DFT results

RPBE run on one adsorbed Al atom at an A-type step (square microfacet) of Al(111) with an alternating Al–Cu step edge (remark: the added element's arrangement is assumed) finished: step-foot site energy referenced to the terrace = -0.616 eV
PBEsol run on single Zr adatom at an A step (with a square microfacet) of Ir(111) finished: step-foot site energy referenced to the terrace = -1.425 eV
RPBE run on a single Ru adatom at an A step (with a square microfacet) of Au(111) (remark: the adatom is metastable, as it's lower once it enters or rearranges the surface) finished: step-foot site energy referenced to the terrace = -0.885 eV
RPBE run on single Ir adatom at an A step (with a square microfacet) of fcc Co(111) finished: step-foot site energy referenced to the terrace = -0.907 eV
PBEsol run on single Ta adatom at an A step (with a square microfacet) of Hf(0001) (remark: functionals disagree on its spin) finished: step-foot site energy referenced to the terrace = -1.377 eV
r2SCAN+rVV10 run on single Co adatom at an A step (with a square microfacet) of Pt(111) (remark: the slab's magnetism may be an artefact) finished: step-foot site energy referenced to the terrace = -1.041 eV
RPBE run on single Co adatom at a triangular-microfacet step edge (B step) on the (111) face of Ag finished: step-foot site energy referenced to the terrace = -0.515 eV
r2SCAN+rVV10 run on isolated Ir adatom at a close-packed step edge of Nb(110) (remark: the adatom is metastable, as it's lower once it enters or rearranges the surface; the program warned about an electronic state; the slab's magnetism may be an artefact) finished: step-foot site energy referenced to the terrace = -0.724 eV
PBEsol run on single Zn adatom at a triangular-microfacet step edge (B step) on the (0001) face of Ti finished: step-foot site energy referenced to the terrace = -0.303 eV
PBEsol run on single Hf adatom at a triangular-microfacet step edge (B step) on the (111) face of Cu (remark: the adatom is metastable, as it's lower once it enters or rearranges the surface) finished: step-foot site energy referenced to the terrace = -1.161 eV
RPBE run on a single Ni adatom at a close-packed step of W(110) finished: step-foot site energy referenced to the terrace = -0.295 eV
r2SCAN+rVV10 run on single Bi adatom at an A step (with a square microfacet) of Re(0001) finished: step-foot site energy referenced to the terrace = -1.102 eV
r2SCAN+rVV10 run on a single Nb adatom at a B step (with a triangular microfacet) of Ru(0001) (remark: the slab's magnetism may be an artefact) finished: step-foot site energy referenced to the terrace = -0.699 eV
RPBE run on single Mg adatom at a triangular-microfacet step edge (B step) on the (111) face of Pd (remark: the slab's magnetism may be an artefact) finished: step-foot site energy referenced to the terrace = -0.666 eV
RPBE run on a single Fe adatom at a close-packed step of Ni(100) finished: step-foot site energy referenced to the terrace = -0.359 eV
RPBE run on single In adatom at a triangular-microfacet step edge (B step) on the (111) face of Rh finished: step-foot site energy referenced to the terrace = -0.524 eV